DFT results

HSE06 on r2SCAN geometries gives an O atom (bonded to 1 Ga and 3 Zn at 1.89 to 2.03 Å) in amorphous InGaZnO4 quenched at 3 K/ps (quenched, defect-free, sample ID 4) (remark: such values missed their lab check; a learned potential made the glass) a nuclear quadrupole coupling constant C_Q of ¹⁷O of 1.89 MHz. LAK on r2SCAN geometries predicts that an O atom (bonded to 3 In and 1 Zn; 2.79 Å from the defect) at an O vacancy holding two H (charge 0; as two H on metals; the missing O was bonded to 4 In and 1 Zn; nearest metals Zn at 1.7 Å, In at 2.4 Å, In at 2.6 Å, In at 2.7 Å and In at 2.7 Å) in amorphous In-Zn oxide (In:Zn = 5:1) (remark: such values missed their lab check; a learned potential made the glass) has a nuclear quadrupole coupling constant C_Q of ¹⁷O of -1.81 MHz. r2SCAN predicts that an O atom (bonded to 4 In at 2.10 to 2.32 Å) in amorphous InGaZnO_x (In/Ga/Zn molar ratio 4/2/3) (quenched, defect-free, sample ID 1) (remark: such values missed their lab check; a learned potential made the glass; the sign means little, as η is near 1) has a nuclear quadrupole coupling constant C_Q of ¹⁷O of -1.95 MHz and an asymmetry parameter η of the electric field gradient tensor of 0.92.